Task: estimate the PBEsol result for niobium incorporated on the hafnium sublattice (NbHf) in Zr2HfSiO8 (space group No. 65) (1 in 4).
Answer: net magnetic moment of the simulation cell (spin only) 0.998 μ_B and max. atomic spin moment ms 0.751 μ_B

Q: What does rVV10 give for a neutral molybdenum-on-sulfur antisite (MoS) (site 2 of 10) in ordered W0.8Mo0.2S2 (space group No. 8) (30-atom cell)?
A: The net magnetic moment of the simulation cell (spin only) is 2 μ_B and the max. atomic spin moment ms is 1.502 μ_B.

Q: What does PBEsol give for a neutral N vacancy (site 2 of 5) in Sc2In2GaN5 (space group Cm) (30-atom cell)?
A: The net magnetic moment of the simulation cell (spin only) is 0.926 μ_B and the max. atomic spin moment ms is 0.042 μ_B.

Q: What does PBE give for boron incorporated on the silicon sublattice (BSi) in TiSnSi2O8 (space group No. 71) (1 in 6)?
A: The net magnetic moment of the simulation cell (spin only) is 1 μ_B and the max. atomic spin moment ms is 0.414 μ_B.

Task: estimate the PBE result for silicon incorporated on the nitrogen sublattice (SiN) in Ga2Al2NP3 (space group No. 5) (1 in 4) (remark: doubtful).
Answer: net magnetic moment of the simulation cell (spin only) 0.110 μ_B and max. atomic spin moment ms 0.018 μ_B

Task: estimate the LDA result for a neutral Mg vacancy in MgO (space group Fm-3m) (32-atom cell) (remark: doubtful: the moment doesn't fit the electron count, so bands are partly filled on this k-mesh).
Answer: net magnetic moment of the simulation cell (spin only) 1.071 μ_B and max. atomic spin moment ms 0.111 μ_B

Q: What does PBEsol give for silver incorporated on the magnesium sublattice (AgMg) (site 2 of 2) in ordered Mg0.5Zn0.5O (space group No. 156) (1 in 8)?
A: The net magnetic moment of the simulation cell (spin only) is 0.997 μ_B and the max. atomic spin moment ms is 0.302 μ_B.

Q: What does PBEsol give for a neutral Zn vacancy in MgZnSn2O6 (space group R3) (40-atom cell)?
A: The net magnetic moment of the simulation cell (spin only) is 2 μ_B and the max. atomic spin moment ms is 0.207 μ_B.

Q: What does vdW-DF-C09 give for nickel incorporated on the manganese sublattice (NiMn) (site 2 of 2) in ordered Na0.5Li0.5MnO2 (space group No. 25) (25% Ni)?
A: The net magnetic moment of the simulation cell (spin only) is 10.99 μ_B and the max. atomic spin moment ms is 3.593 μ_B.

Task: estimate the r2SCAN result for silicon incorporated on the indium sublattice (SiIn) (next to 4 As) in ordered InP0.5As0.5 (space group No. 160) (25% Si) (remark: doubtful).
Answer: net magnetic moment of the simulation cell (spin only) 0.049 μ_B and max. atomic spin moment ms 0.015 μ_B

Q: What does PBE+D3 give for sulfur incorporated on the chlorine sublattice (SCl) in rock-salt NaCl (space group No. 225) (1 in 16)?
A: The net magnetic moment of the simulation cell (spin only) is 1 μ_B and the max. atomic spin moment ms is 0.810 μ_B.

Task: estimate the PBE result for lead incorporated on the indium sublattice (PbIn) in InSc3O6 (space group No. 146) (1 in 4).
Answer: net magnetic moment of the simulation cell (spin only) 1 μ_B and max. atomic spin moment ms 0.214 μ_B

Task: estimate the PBE result for barium incorporated on the cesium sublattice (BaCs) in CsKAgGaF6 (space group No. 216) (1 in 4) (remark: doubtful: the k-mesh, or the interpolation on it, may be too coarse).
Answer: net magnetic moment of the simulation cell (spin only) 0.243 μ_B and max. atomic spin moment ms 0.011 μ_B

Task: estimate the mBJ result for oxygen incorporated on the fluorine sublattice (OF) in double perovskite Cs2AgInF6 (16.7% O).
Answer: net magnetic moment of the simulation cell (spin only) 1 μ_B and max. atomic spin moment ms 0.444 μ_B

Task: estimate the PBE+D3(BJ) result for Ge substituting for Ga (site 5 of 6) in InGa3TeSe3 (space group P1) (1 in 12) (remark: doubtful).
Answer: net magnetic moment of the simulation cell (spin only) 0.096 μ_B and max. atomic spin moment ms 0.011 μ_B

Task: estimate the PBEsol result for a neutral aluminum vacancy (VAl) in zinc-blende AlAs (space group No. 216) (32-atom cell) (remark: doubtful: the moment doesn't fit the electron count, so bands are partly filled on this k-mesh).
Answer: net magnetic moment of the simulation cell (spin only) 1.67 μ_B and max. atomic spin moment ms 0.141 μ_B